According to HSE06@PBE, the (11-20) KNbS2 surface (#194) (6.8 Å thick) (remark: doubtful: the step to a band edge, which was taken from another method's bands, may not hold here) has a computed band gap of 0.40 eV. At the LDA level, WSiC2 (#186) shows a density of states within about 0.4 eV of the Fermi level of 0.404 states/eV per atom. According to PBEsol, SnSiO4 (Cmmm) has a bulk modulus of 241 GPa. According to PBEsol, Si-site Ga (site 1 of 2) in HfTiSi2C4 (#156) (substitution level 1/8) has a substitution energy of 2.04 eV. At the PBEsol level, the (11-20) surface of InGaN2 (R3m) (5.0 Å film) shows a mean distance to the nearest neighbour of 1.933 Å, a distance between the film's outermost nuclei of 3.659 Å and a shortest distance between two atoms of 1.852 Å. At the PBE level, S-site Sb (next to 2 Pt and 1 Ta) in TaPt3S2Se6 (#6) (substitution level 1/6) shows a density of states within about 0.4 eV of the Fermi level of 0.259 states/eV per atom. According to PBE+D3(BJ), a two-dimensional crystal of MoPBr (#160) (4 monolayers) has a mean distance to the nearest neighbour of 2.490 Å, a height between the outermost atoms of 21.65 Å and a mean spacing of the layers of 6.078 Å. At the RPBE level, Si-site Ga (site 2 of 2) in PtPdSi2 (#31) (25% Ga-doped) shows a density of states within about 0.4 eV of the Fermi level of 0.232 states/eV per atom.